First-principles data

Q: What does DD-PBE0 on HSE06 geometries give for the aluminum-fluorine pair (Al_Ga–Fᵢ) in GaN (gallium nitride) (charge 0, spin 1/2, about Cs symmetry, nucleus: Ga with 4 N at 1.88 to 1.95 Å, 1.88 Å from the atom with the most spin) (remark: this charge is never the stable one)?
A: The ⁶⁹Ga quadrupolar coupling constant C_Q is 18.7 MHz and the Voronoi spin population of the atom is -0.004 electrons.

Q: What does r2SCAN on HSE06 geometries give for C on O's site next to Fe on Ga's site in β-Ga2O3 in C2/m (charge +1, spin 2, on the Ga site with 6 O at a mean 2.00 Å and the O site with 3 Ga at a mean 1.87 Å, about Cs symmetry, nucleus: Ga with 6 O at 1.93 to 2.08 Å, 3.08 Å from the atom with the most spin, mean of 2 alike) (remark: may be spin-contaminated)?
A: The ⁶⁹Ga quadrupolar coupling constant C_Q is 11.5 MHz and the Voronoi spin population of the atom is 0.004 electrons.

Q: What does DD-PBE0 on HSE06 geometries give for the carbon-gallium pair (C_Al–Ga_Al) in alpha-alumina in #167 (charge +3, spin 1, about C1 symmetry, nucleus: Ga with 5 O at 1.84 to 2.11 Å, part of the defect, 3.36 Å from the atom with the most spin)?
A: The ⁶⁹Ga quadrupolar coupling constant C_Q is 28.3 MHz and the Voronoi spin population of the atom is 0.000 electrons.

Task: estimate the DD-PBE0 on HSE06 geometries result for the tungsten-zinc pair (W_In–Zn_Ga) in InGaZnO₄ (IGZO) in #10 (Ga and Zn ordered in rows, charge +1, spin 1/2, on the In site with 6 O at a mean 2.19 Å, about C1 symmetry, nucleus: Ga with 5 O at 1.86 to 2.12 Å, 3.64 Å from the atom with the most spin).
Answer: ⁶⁹Ga quadrupolar coupling constant C_Q 18.7 MHz and Voronoi spin population of the atom 0.003 electrons